Simulation summary

| compound | symmetry | case | functional | remark | result |
|---|---|---|---|---|---|
| monoclinic HfO2 | P21/c | Nb on Hf's site next to Sc on Hf's site, charge 0 | DFT-r2SCAN | - | Bader atomic charge at a single O site (distance to defect centre: 3.0 Å) -1.32 e; Bader atomic charge at a single Hf site (distance to defect centre: 3.1 Å) 2.65 e; Bader atomic charge at a single O site (distance to defect centre: 3.2 Å) -1.31 e; Bader atomic charge at a single O site (distance to defect centre: 3.6 Å) -1.31 e; Bader atomic charge at a single O site (distance to defect centre: 3.8 Å) -1.35 e; Bader atomic charge at a single O site (distance to defect centre: 4.0 Å) -1.35 e |
| hydroxylated monoclinic ZrO2(-111), with 4.5 bridging OH per nm² | - | O atom (in C9H17N2O3Zr; bonded to C and O, and to Zr of the surface) of the adsorbed product of the step O-Zr(C5H5)(NMe2)2* + O3 → O-Zr(C5H5)(NMe2)(NMeCH2-OOOH)* (earlier: ZrCp(NMe2)3 binds at O-H and loses NMe2 as HNMe2), coverage 0.75 per nm² | r²SCAN on r²SCAN+rVV10 geometries | the product may have lower forms | atoms-in-molecules (AIM) charge on O in the ground state -0.64 e |
| trimethylsilylated α-cristobalite SiO2(101) (2.4 OSiMe3/nm², 2.4 OH/nm²) | - | surface O atom (bonded to H and Si, and to In of the adsorbate; 3.4 Å below the adsorbate-free surface's top heavy atom) beside intact adsorbed InCl3, 0.61 nm⁻² coverage | r²SCAN on r²SCAN+rVV10 geometries | one of several forms of this termination | atoms-in-molecules (AIM) charge on O in the ground state -1.46 e; atoms-in-molecules (AIM) charge on O with the core vacancy present and its charge counted -0.95 e |